According to LAK, Hf5ZrSi2O16 (I-4m2) (remark: doubtful: it includes the strain energy of another functional's geometry) has a ΔH_mix relative to Zr₃SiO₈ (P4̄3m) and Hf₃SiO₈ (P4̄3m) of 0.492 meV per atom.